Computed values

When Zn$_2$HgS$_3$ (space group R3m) is calculated with LDA (remark: without LO-TO splitting), the highest Γ-point phonon frequency is 349 1/cm.
We ran EAM (force field) on Al$_4$Co (space group R$\bar{3}$m) (remark: without LO-TO splitting) and found that its highest Γ-point phonon frequency is 291 1/cm.